* reaction of adsorbed acac with adsorbed O to give adsorbed CH3C(O)CHC(CH2)O and OH on Ru(0001), acac: acetylacetonate: harmonic transition-state theory on rev-vdW-DF2 (remark: this method missed its lab check on barriers) log10 of the forward rate constant in site⁻¹ s⁻¹ at 200 °C and unit coverages 1.2, log10 of the forward rate constant in site⁻¹ s⁻¹ at 300 °C and unit coverages 3.3, log10 of the forward rate constant in site⁻¹ s⁻¹ at 400 °C and unit coverages 4.8, log₁₀(k_−1/s⁻¹), reverse step, per site with θ = 1 for each reacting adsorbate, T = 300 °C 4.2
* reaction WCl* + H* → W* + HCl* on Si-terminated tetragonal WSi2(112): harmonic transition-state theory on optB88-vdW//rev-vdW-DF2 (remark: the same calculation in rev-vdW-DF2 missed its lab check on barriers; only an estimate, as no saddle converged) log10 of the forward rate constant in site⁻¹ s⁻¹ at 200 °C and unit coverages -16.3, log10 of the forward rate constant in site⁻¹ s⁻¹ at 300 °C and unit coverages -11.0, log10 of the forward rate constant in site⁻¹ s⁻¹ at 400 °C and unit coverages -7.3, log₁₀(k_−1/s⁻¹), reverse step, per site with θ = 1 for each reacting adsorbate, T = 300 °C 12.6
* dissociation of adsorbed AlH2Br into adsorbed AlH2 and an adsorbed Br atom on Al-terminated γ-TiAl(110): harmonic transition-state theory on r2SCAN+rVV10//rev-vdW-DF2 (remark: the same calculation in rev-vdW-DF2 missed its lab check on barriers; a bond is so stretched that an adsorbate may be little more than its pieces; the slab's lower magnetic state isn't used) log10(k_f/s⁻¹) at 200 °C 7.1, log10(k_f/s⁻¹) at 300 °C 8.1, log10(k_f/s⁻¹) at 400 °C 8.8
* the reaction SiHOCH(CH3)2* → CH3CH(CH3)O* + SiH* on Si-terminated C49-TiSi2(021) (axes a < c < b): harmonic transition-state theory on RPBE//rev-vdW-DF2 (remark: the surface itself rearranges) log10(k_f/s⁻¹) at 200 °C 13.0, log10(k_f/s⁻¹) at 300 °C 13.1, log10(k_f/s⁻¹) at 400 °C 13.1
* *Ta(NH)Cl4 → *Ta(HCl)NCl3 on ε-TaN(10-11) (N-terminated): harmonic transition-state theory on r2SCAN+rVV10//rev-vdW-DF2 (remark: the same calculation in rev-vdW-DF2 missed its lab check on barriers; a bond is so stretched that an adsorbate may be little more than its pieces; the barrier may be too low, as DFT didn't follow the whole path; the barrier may be far too high, as the path may not begin at the reactant's lowest pose) log10(k_f/s⁻¹) at 200 °C -15.4, log10(k_f/s⁻¹) at 300 °C -10.4, log10(k_f/s⁻¹) at 400 °C -6.8
* reaction Ir(hfac)* → Ir* + hfac* on Ir(211), hfac: hexafluoroacetylacetonate: harmonic transition-state theory on rev-vdW-DF2 (remark: this method missed its lab check on barriers; the barrier may be too low, as DFT didn't follow the whole path) log10(k_f/s⁻¹) at 200 °C 5.3, log10(k_f/s⁻¹) at 300 °C 6.7, log10(k_f/s⁻¹) at 400 °C 7.6, log₁₀(k_−1/s⁻¹), reverse step, per site with θ = 1 for each reacting adsorbate, T = 300 °C 6.3
* H2O* + Cl* -> HCl* + OH* step on the Al-terminated RuAl(100) slab: harmonic transition-state theory on RPBE//rev-vdW-DF2 (remark: a lower minimum lies just before the saddle) log10 of the forward rate constant in site⁻¹ s⁻¹ at 200 °C and unit coverages 4.0, log10 of the forward rate constant in site⁻¹ s⁻¹ at 300 °C and unit coverages 5.6, log10 of the forward rate constant in site⁻¹ s⁻¹ at 400 °C and unit coverages 6.7
* decomposition of chemisorbed or physisorbed AlHF2 to surface-bound AlF2 and H on Al/Ni-terminated NiAl(110): harmonic transition-state theory on rev-vdW-DF2 (remark: this method missed its lab check on barriers) log10(k_f/s⁻¹) at 200 °C 13.0, log10(k_f/s⁻¹) at 300 °C 13.1, log10(k_f/s⁻¹) at 400 °C 13.1, log₁₀(k_−1/s⁻¹), reverse step, per site with θ = 1 for each reacting adsorbate, T = 300 °C 11.6, common logarithm of the reaction probability per molecule striking the surface from the gas at 300 °C 0.0
* surface reaction Al(C2H5)(ads) + H(ads) → Al(ads) + C2H6(ads) on Al/Ir-terminated IrAl(110): harmonic transition-state theory on r2SCAN+rVV10//rev-vdW-DF2 (remark: the same calculation in rev-vdW-DF2 missed its lab check on barriers) log10 of the forward rate constant in site⁻¹ s⁻¹ at 200 °C and unit coverages -7.6, log10 of the forward rate constant in site⁻¹ s⁻¹ at 300 °C and unit coverages -4.1, log10 of the forward rate constant in site⁻¹ s⁻¹ at 400 °C and unit coverages -1.7, log₁₀(k_−1/s⁻¹), reverse step, per site with θ = 1 for each reacting adsorbate, T = 300 °C 4.5
* reaction cyclo[CH(SiCl3)CHCHCHCH]* → (Cp)* + SiCl3* on Ni/Si-terminated NiSi(010) (axes b < a < c): harmonic transition-state theory on RPBE//rev-vdW-DF2 log10(k_f/s⁻¹) at 200 °C -7.1, log10(k_f/s⁻¹) at 300 °C -3.4, log10(k_f/s⁻¹) at 400 °C -0.8, log₁₀(k_−1/s⁻¹), reverse step, per site with θ = 1 for each reacting adsorbate, T = 300 °C -5.4, common logarithm of the reaction probability per molecule striking the surface from the gas at 300 °C -16.5
* Al(CH3)3Cl(a) → Al(CH3)3(a) + Cl(a) on the Co(0001) facet: harmonic transition-state theory on rev-vdW-DF2 (remark: this method missed its lab check on barriers; a bond is so stretched that an adsorbate may be little more than its pieces; only an estimate, as no saddle converged; a reactant or product has no intact minimum) log10(k_f/s⁻¹) at 200 °C 9.6, log10(k_f/s⁻¹) at 300 °C 10.1, log10(k_f/s⁻¹) at 400 °C 10.4
* PtI2_ad → PtI_ad + I_ad on PtSi (011) (Si-terminated, axes b < a < c): harmonic transition-state theory on rev-vdW-DF2 (remark: this method missed its lab check on barriers) log10(k_f/s⁻¹) at 200 °C 10.2, log10(k_f/s⁻¹) at 300 °C 10.7, log10(k_f/s⁻¹) at 400 °C 10.9, log₁₀(k_−1/s⁻¹), reverse step, per site with θ = 1 for each reacting adsorbate, T = 300 °C 10.0